DFT results

formula, symmetry, functional, remark, calculated band gap in the presence of spin-orbit coupling [eV]
monoclinic Na3MnPu2Se6, No. 12, r2SCAN+rVV10, -, 0.00
tetragonal TaNbCrFe, No. 99, r²SCAN, -, 0.00
hexagonal SrPt3Au2, No. 191, r²SCAN, -, 0.00
monoclinic tantalum triselenide, No. 11, HSE06, -, 0.00
Y3RhAl3Sn2, P-62m, r²SCAN, -, 0.00
orthorhombic MgTi5Ir6, No. 71, r²SCAN, -, 0.00
monoclinic La6SbAs2Se3, No. 12, r2SCAN+rVV10, -, 0.00
NiBiAs, P21/c, HSE06, -, 0.00
tetragonal Rb4MnSbCl12, No. 123, HSE06, -, 1.01
orthorhombic CoFeSb4O12, No. 65, HSE06, -, 0.49
Tl4Pm3HoS8, R-3m, HSE06, 4f levels left out, 2.08
monoclinic Ho3Cu4Sn4, No. 12, r²SCAN, 4f levels left out, 0.00